According to r²SCAN+rVV10, a free-standing (001) film of 6 cation layers cut from monoclinic (P21/c) ZrO2 (2×1 cell, bare, doped with 1 Al for Zr and 1 interstitial H per 54 Å² cell, dopants in the middle layers) (remark: not checked against measurements) has an E_sol (from α-Al2O3 and H₂O, releasing m-ZrO₂) of 0.766 eV per Al and a doping-induced change in vacuum-level offset (absolute value) of 0.07 eV.